Formula & Space group & Functional & Remark & Excess enthalpy over a mechanical mixture of R3m Al$_2$PAs and R3m Al$_2$PSb [meV/atom] \\
\hline
Al$_4$AsP$_2$Sb & Pm & PBE & doubtful: it includes the strain energy of another functional's geometry & 11.51 \\